DFT results

Crystal, Symmetry, Case, Theory, Remark, Result
titanium tin sulfide TiSnS4, No. 12, "2D form, 1 layer", PBE+D3(BJ), -, cleavage energy Ecl 0.39 J m-2
lithium aluminum sulfide LiAlS2, No. 160, -, MACE-MPA-0 (machine-learned potential), -, volume 20.1 Å³ per atom
intermetallic Fe2CoNi, No. 123, "(110) surface plane, 5.1 Å film", DFT-LDA, -, electronic density of states near the Fermi level (within about 0.2 eV) 1.414 states/eV per atom; spin polarization P close to the Fermi level -21.61 %; maximum local spin moment 2.614 μB
BiSbTe3, No. 12, "2D form, 1 layer", PBE+D3(BJ), -, mean NN distance 3.038 Å; vertical distance between the top and bottom atoms 7.537 Å; lattice parameter a 4.290 Å; lattice constant b 7.453 Å
aluminum gallium arsenide AlGaAs2, No. 8, "(010) surface plane, 11.9 Å film", optB88-vdW, -, EA 3.83 eV
Al2PAs, No. 156, "(11-20) surface plane, 5.9 Å film", PET-MAD-S 1.6 (machine-learned potential), -, γ_surf 0.86 J m-2
titanium tantalum niobium oxide TiTa2NbO8, No. 44, -, r2SCAN meta-GGA, -, electronic density of states near the Fermi level (within about 0.4 eV) 0.374 states/eV per atom; spin polarization P close to the Fermi level 35.41 %
TiVO4, Cmmm, "(100) surface, 13.0 Å film", DFT (PBE), -, workfunction 5.68 eV
Heusler InAg2Li, No. 225, -, vdW-DF-C09, -, electronic density of states near the Fermi level (within about 0.4 eV) 0.283 states/eV per atom
intermetallic TaCo2Cu, No. 156, "(11-20) surface plane, 4.0 Å film", DFT (PBEsol), -, calculated bandgap energy 0.00 eV
Ga4SeS3, No. 156, "Br_Se defect, under -2.4% of biaxial strain in the (0001) plane, 1 in 4", PBE+D3(BJ), "doubtful: the moment doesn't fit the electron count, so bands are partly filled on this k-mesh", total magnetic moment per cell 0.778 μB; maximum local spin moment 0.049 μB
Ga2SeS, No. 186, "2D form, 2 layers", PBE+D3(BJ), -, mean NN distance 2.419 Å; vertical distance between the top and bottom atoms 12.62 Å; mean interlayer d-spacing 7.879 Å
Al6P2SbAs3, No. 8, -, PET-OMAD-S (machine-learned potential), -, E_f -0.40 eV per atom
WNbGe2Si2, No. 38, "(010) surface plane, 7.0 Å film", DFT (PBE), -, γ_surf 1.88 J m-2
sodium rhenium bromide Na2ReBr6, -, 2D form, DFT (PBE), -, EA 5.09 eV
AlB3N4, No. 215, -, DFT (PBEsol), -, theoretical density 3.439 g/cm³; mean NN distance 1.637 Å; lattice parameter a 3.820 Å; average distance between B and its 4 nearest neighbours 1.617 Å; average distance between Al and its 4 nearest neighbours 1.778 Å